First-principles data

Within r2SCAN+rVV10, Cs1 Hg1 Li1 S2 [I-4m2] is found to have a formation energy of -1.06 eV/atom. Within HSE06, Cd1 N3 O6 Rb1 [R3] is found to have a formation energy of -0.61 eV/atom. K1 O5 Si1 Ta1 [Cm] was studied in r2SCAN, where its formation energy equals -2.94 eV/atom. 2H-NbS2 (spin polarisation off) was studied in r2SCAN, where its formation energy equals -1.20 eV/atom. As measured, NbS2 (phase not stated) has a formation enthalpy of -356 kJ/mol (298.15 K). BaSn2O5 [Cmmm] was studied in HSE06, where its formation energy equals -1.93 eV/atom. Mg1 Sb2 Sr1 [P4/nmm] was studied in r2SCAN, where its formation energy equals -0.86 eV/atom. Ge1 Ni1 S1 [Pmn2_1] was studied in r2SCAN, where its formation energy equals -0.42 eV/atom. Within r2SCAN+rVV10, Cu3 Ga1 I2 Te2 [P-4m2] is found to have a formation energy of -0.24 eV/atom. B2 O6 Rb1 V1 [Pna2_1] was studied in r2SCAN, where its formation energy equals -2.54 eV/atom. Tl8B2Se6BrCl [P3m1] was studied in r2SCAN, where its formation energy equals -0.48 eV/atom. Within r2SCAN, As2 Ca1 Lu1 Ni2 [P6_3/mmc] is found to have a formation energy of -1.02 eV/atom. Cu1 P4 Si2 Tl1 [I-4] was studied in HSE06, where its formation energy equals -0.17 eV/atom. NaAgSn2Te3 [R3m] was studied in r2SCAN+rVV10, where its formation energy equals -0.36 eV/atom. Within r2SCAN, TaMoS4 [Pmm2] is found to have a formation energy of -1.06 eV/atom. O19 Sr7 W4 [C2] was studied in r2SCAN, where its formation energy equals -2.95 eV/atom. Ni16 P6 Ru4 Ti3 [Cm] was studied in r2SCAN, where its formation energy equals -0.55 eV/atom. LiCaCd [Imm2] was studied in r2SCAN, where its formation energy equals -0.23 eV/atom. Li2 O3 Pd2 [Immm] was studied in r2SCAN, where its formation energy equals -1.14 eV/atom. Ba1 Bi2 Pt2 [P4/nmm] was studied in r2SCAN+rVV10, where its formation energy equals -0.67 eV/atom. Cl1 S1 Tl3 [C2/m] was studied in vdW-DF3-opt2, where its formation energy equals -0.62 eV/atom. Cu3 Li3 P2 [R3m] was studied in PBE, where its formation energy equals -0.36 eV/atom. Within r2SCAN, Li6CuSi2 [P3m1] is found to have a formation energy of -0.27 eV/atom. Within r2SCAN, Ba1 Cu2 Ge2 [I4/mmm] is found to have a formation energy of -0.34 eV/atom. Within r2SCAN, YSi2B2 [I4/mmm] is found to have a formation energy of 0.04 eV/atom.